Simulation summary

Compound & System & Method & Result \\
\hline
cation–anion codoped Pca2₁ HfO$_{2}$ (V on 3.12% of cation sites, N on 1.56% of anion sites) & 0 GPa, Hf$_{31}$VO$_{63}$N quasirandom supercell, single configuration & r²SCAN+rVV10 & effective coordination number of V 3.8; mean bond length of V 1.839 Å; effective coordination number of Hf 6.7; mean bond length of Hf 2.129 Å; effective coordination number of O 3.4; mean bond length of O 2.125 Å \\
antipolar Pbca Hf$_{0.5}$Zr$_{0.5}$O$_{2}$ co-doped with 6.25% V on the cation sublattice and 3.12% N on the anion sublattice & 0 GPa, Hf$_{15}$Zr$_{15}$V$_{2}$O$_{62}$N$_{2}$ quasirandom supercell, single configuration & r²SCAN+rVV10 & effective coordination number of V 3.0; mean bond length of V 1.807 Å; effective coordination number of Hf 6.8; mean bond length of Hf 2.133 Å; effective coordination number of Zr 6.8; mean bond length of Zr 2.145 Å \\
cation–anion codoped Pca2₁ HfO$_{2}$ (V on 12.5% of cation sites, N on 6.25% of anion sites) & 0 GPa, Hf$_{28}$V$_{4}$O$_{60}$N$_{4}$ quasirandom supercell, single configuration & r²SCAN+rVV10 & effective coordination number of V 4.0; mean bond length of V 1.811 Å; effective coordination number of Hf 6.4; mean bond length of Hf 2.117 Å; effective coordination number of O 3.1; mean bond length of O 2.092 Å \\